InSiTe3 in P-31m, no. 162, isolated sheet, 2 layers thick by HSE12s → electron affinity (EA) 4.4 eV
Na3BrI2 in I4/mmm, no. 139, (110) surface plane, 6.3 Å thick film by DFT-PBEsol → electron affinity (EA) 2.3 eV
weissbergite (TlSbS2), (001) surface plane, 11.2 Å thick film by v2-sregTM → electron affinity (EA) 3.5 eV
Al3GaAs2Sb2 in P3m1, no. 156, (11-20) surface plane, 10.4 Å thick film by DFT-PBEsol → electron affinity (EA) 4.0 eV
Cs2CaCd2S4 in C2/m, (010) surface, 8.4 Å film by r2SCAN+D3(BJ) → electron affinity (EA) 2.3 eV
SnMgSr in Pnma, no. 62, (010) surface plane, 9.7 Å thick film by DFT (r2SCAN) → electron affinity (EA) 2.9 eV
YSeO3F in P2_1/c, no. 14, (001) surface plane, 7.0 Å thick film by DFT (LDA) → electron affinity (EA) 2.4 eV
Ga2CuAsSe2 in Cmc2_1, no. 36, (110) surface plane, 11.9 Å thick film by hybrid DFT (HSE06) → electron affinity (EA) 3.8 eV
CoAs2O6 in P-31m, (10-11) surface, 12.1 Å film by r2SCAN+rVV10 (remark: not the ground state) → electron affinity (EA) 5.2 eV
Hg2SSe in I-42d, (110) surface, 6.4 Å film by hybrid DFT (HSE06) → electron affinity (EA) 4.4 eV
ZnMgO2 in P-4m2, no. 115, (100) surface plane, 14.6 Å thick film by PBEsol+D3(BJ) → electron affinity (EA) 3.8 eV
AlPSe3 in R3, no. 146, isolated sheet, 1-layer by r2SCAN+D3(BJ) (remark: doubtful) → electron affinity (EA) 3.7 eV
AlInS2Se in Cmc2_1, no. 36, isolated sheet, 2 layers thick by rev-vdW-DF2 → electron affinity (EA) 5.0 eV
perovskite GaLuO3, (100) surface plane, 11.0 Å thick film by HSE12s+SOC → electron affinity (EA) 3.1 eV
AgScTe2 in R3m, no. 160, (11-20) surface plane, 6.3 Å thick film by HISS+SOC → electron affinity (EA) 3.9 eV
Zn6S5Se in C2, no. 5, (100) surface plane, 11.5 Å thick film by DFT-PBEsol → electron affinity (EA) 3.7 eV
SnLa2BaO6 in P2_1/c, no. 14, (001) surface plane, 17.4 Å thick film by DFT (r2SCAN) → electron affinity (EA) 0.8 eV
SrPb2Te3 in P-3m1, (10-10) surface, 11.9 Å film by DFT-PBEsol → electron affinity (EA) 4.1 eV
Ag4SiO4 in P4_2/n, no. 86, (001) surface plane, 4.6 Å thick film by DFT (r2SCAN) → electron affinity (EA) 5.2 eV
Sb2STe2, neutral vacancy on the S sublattice (V_S) (3-fold site) in a sheet, 40-atom supercell by HISS+SOC (remark: doubtful: the cells may differ in a second way, such as a distortion that only some of them made, so their differences needn't come from the stated change) → electron affinity (EA) 4.3 eV
AuAlS2 in P2/c, (110) surface, 6.3 Å film by DFT (r2SCAN) → electron affinity (EA) 4.1 eV
CoY2MgO6 in R-3, no. 148, (11-20) surface plane, 5.4 Å thick film by hybrid DFT (HSE06) → electron affinity (EA) 4.6 eV
BaScAuTe3 in Cmcm, (110) surface, 4.2 Å film by DFT-PBEsol (remark: doubtful: the cells may differ in a second way, such as a distortion that only some of them made, so their differences needn't come from the stated change) → electron affinity (EA) 3.9 eV
Bi2Mg6N in Fm-3m, no. 225, (111) surface plane, 10.4 Å thick film by hybrid DFT (HSE06) → electron affinity (EA) 3.3 eV
PbK2SeTe in P2_1/m, no. 11, (010) surface plane, 6.8 Å thick film by HSEsol → electron affinity (EA) 1.9 eV
CdHgTe2 in P21/c, sheet, 2 layers by HSE12 → electron affinity (EA) 4.1 eV
GaFrSSe in P-1, no. 2, (100) surface plane, 11.1 Å thick film by DFT-PBEsol → electron affinity (EA) 2.9 eV
HgMgI2 in R-3m, no. 166, (11-20) surface plane, 12.3 Å thick film by AM05 → electron affinity (EA) 2.5 eV
Cd3Mg2STe4 in Cm, no. 8, (010) surface plane, 4.5 Å thick film by hybrid DFT (HSE06) → electron affinity (EA) 3.1 eV
ErLiS2 in R-3m, no. 166, (11-20) surface plane, 3.9 Å thick film by PBEsol+SOC → electron affinity (EA) 5.1 eV
alpha-V2O5 in Pmmn, no. 59, (100) surface plane, 8.8 Å thick film by DFT-PBEsol → electron affinity (EA) 5.7 eV [experiment: V2O5 (Pmmn): electron affinity 6.46 eV]
HfSnPtSe6 in Cm, sheet, 2 layers by HSE06+D3 → electron affinity (EA) 4.6 eV